DFT results

We ran SevenNet-0 (machine-learned potential) on MgRb₂H₄ [I4/mmm, tetragonal] and found that its E_form is -0.28 eV atom⁻¹. When Cd3Hg2SeTe4 [R3m] is calculated with hybrid DFT (HSE06), the E_form is -0.49 eV atom⁻¹.